Simulation summary

Compound & System & Theory & Remark & Result \\
\hline
a-Si$_{3}$N$_{4}$ surface model with 4.3 NH$_{2}$ sites and 4.3 NH sites per nm² & etch step (*N)3Si(OH) + H2O(g) + H2O(g) → (*N)2Si(OH)2 + *NH + H2O(g) (H2O breaking the Si-N back bond, with a second H2O as the proton's relay), at the Si that starts bonded to O at 1.65, N at 1.74, N at 1.75 and N at 1.77 Å, whose 1.75 Å bond breaks, 1.16 nm² cell & HSE06-D3(BJ)//r2SCAN+rVV10 & r2SCAN+rVV10 missed its lab check on barriers; a lower path may exist; its edge-sharing tetrahedra may be unusually reactive; one patch of a glass that a learned potential made; one site of one small amorphous model; the surface is metastable, as it has a lower form & forward barrier from the adsorbed state 3.00 eV; ΔE$_{TS}$ vs. isolated reactants 1.79 eV; E$_{a}$,rev (from adsorbed products) 2.84 eV \\
clean AlN(000-1) with a 2×2 Al-adatom reconstruction & reaction N2H4(g) → NH2* + NH2* (dissociative adsorption; NH2 goes to the Al adatom and NH2 to the N rest atom) at an adatom and the nearest rest atom (bare Al and bare N), 1.00 nm² cell & r2SCAN+rVV10 & this method missed its lab check on barriers & E$_{a}$ (relative to the adsorbed state) 1.25 eV; energy of the transition state above the separated reactants -0.99 eV; activation energy for the back reaction 2.26 eV \\
Ge(111), with one H on each top Ge atom & etch step Cl2(g) → Cl (on a further Ge) + Cl (on the site's neighbour Ge), with the surface's Ge-Ge and Ge-Ge parted, and Ge-H formed (the first reaction of Cl2 near the Ge-Ge back bond of (*Ge)3GeH), 1.25 nm² cell & HSE06-D3(BJ)//r2SCAN+rVV10 & r2SCAN+rVV10 missed its lab check on barriers; a lower path may exist; another bond may react more easily; its electronic state is in doubt & forward barrier from the adsorbed state 0.82 eV; ΔE$_{TS}$ vs. isolated reactants 0.56 eV; energy barrier for the reverse reaction 1.47 eV; E$_{a}$,overall (largest value of later-state energy minus earlier-state energy) 0.82 eV \\
clean GaSb(110) surface & etch step (*Sb)2(*SbH)GaBr → the surface without it + GaBr(g) (GaBr leaving; once the site has reacted with 1 HBr), 1.58 nm² cell & HSE06-D3(BJ)//r2SCAN+rVV10 & not checked against measurements; it's only for a move to another site; the saddle may be that of another motion & reaction barrier 2.10 eV; reverse activation barrier relative to the adsorbed products 0.87 eV; E$_{a}$,overall (largest rise from any state to a later one, incl. desorption) 2.46 eV \\
clean Si$_{0.5}$Ge$_{0.5}$(100)-p(2×2) with buckled dimers & etch step PF3(g) → F (on 1 Si) + PF2 (on 1 Ge) (PF3 breaking its P-F bond), 1.22 nm² cell & RPBE//r2SCAN+rVV10 & not checked against measurements; a higher saddle may lie on the way; one random arrangement of the alloy & forward barrier from the adsorbed state 0.65 eV; ΔE$_{TS}$ vs. isolated reactants 0.46 eV; energy barrier for the reverse reaction 1.35 eV \\
clean Ge(001)-2×1 & reaction SiH3CH3(g) → SiH2CH3* + H* (dissociative adsorption; SiH2CH3 goes to the P atom and H to the Ge atom) at the two atoms of one dimer (bare Ge and bare P), 2.56 nm² cell & HSE06-D3(BJ)//r2SCAN+rVV10 & r2SCAN+rVV10 missed its lab check on barriers & E$_{a}$ (relative to the adsorbed state) 0.40 eV; activation energy for the back reaction 1.48 eV \\
bare rutile TiO2(110) & ligand transfer O* + PCl3 → O-PCl2* + Cl*, which hands Cl to a top Ti atom (originally bonded to 5 O), 1.15 nm² cell & HSE06-D3(BJ)//r2SCAN+rVV10 & not checked against measurements; a higher saddle may lie on the way; a lower path may exist; a spin crossing wasn't calculated; its electronic state is in doubt; other bonds change too; sensitive to the slab's thickness; the saddle covers only a later part of the step; the surface has already gained unpaired spins & activation energy E$_{a}$, referenced to the adsorbed state -0.01 eV; overall barrier height, max(E$_{j}$ − E$_{i}$) for state j after state i 0.00 eV \\
GaN (10-10) surface, otherwise clean & reaction CH3* + H* → CH4(g) (recombinative desorption) at two bonded surface atoms (B-CH3 and N-H), 1.32 nm² cell & r2SCAN+rVV10 & this method missed its lab check on barriers & energy barrier 2.14 eV; E$_{a}$,rev (from adsorbed products) 1.89 eV \\
LaAlO$_{3}$ in the amorphous state & reaction Al-O + H2 → Al-H + H-O of one molecule with one Al-O bond, at one 1.76 Å bond picked as typical, with the attacked Al bonded to 4 O, and the leaving O to 2 Al and 1 La at angles of 113° and 125° to the bond & r2SCAN+rVV10 & barely checked against measurements; a learned potential made the glass; other bonds change too; probably about 0.2 eV too low, to judge by coupled cluster on molecules; the search is unsure in glasses with a metal; includes the molecule's move from another atom, where it may react more easily; the attacked bond doesn't fully break & barrier to reaction from the molecule's energetically most favourable state beside the bond 1.24 eV \\
bare beta-Mo$_{2}$N(001) & etch step *NH + HF(g) → F (on 1 Mo) + *NH-H (HF splitting its H-F bond; once the site has reacted with 1 HF), 1.44 nm² cell & rev-vdW-DF2//r2SCAN+rVV10 & not checked against measurements; a higher saddle may lie on the way; its electronic state is in doubt; r2SCAN+rVV10's magnetism here may be an artefact; the saddle covers only a later part of the step; the surface is metastable, as it has a lower form & activation energy E$_{a}$, referenced to the adsorbed state 0.81 eV; ΔE$_{TS}$ (relative to the separated reactants) 0.02 eV \\
Pt(111) surface, no adsorbates or surface termination groups & reaction TaCl5 → TaCl4* + Cl* (dissociative adsorption), 1.07 nm² cell & RPBE//r2SCAN+rVV10 & r2SCAN+rVV10 missed its lab check on barriers; its electronic state is in doubt & E$_{a}$ (relative to the adsorbed state) 0.04 eV; energy of the transition state above the separated reactants 0.50 eV; activation energy for the back reaction 0.42 eV; overall kinetic barrier (largest cumulative energy climb between any state and a later one) 0.50 eV \\
Si(100)(2×1)-F, one F atop each dimer atom & etch step Cl(g) → Cl (on its neighbour Si), with none of the surface's bonds parted (the first reaction of Cl• near the Si-Si back bond of (*Si)2SiF2; once the site has reacted with 1 F2), 1.18 nm² cell & RPBE//r2SCAN+rVV10 & r2SCAN+rVV10 missed its lab check on barriers; a barrierless path may exist; a lower path may exist; another bond may react more easily; its electronic state is in doubt; semilocal DFT tends to lower or remove radicals' barriers; the etchant has already bound at the start; the path was followed in a higher electronic state; the saddle may be that of another motion & activation energy referenced to the starting configuration of the path 0.08 eV \\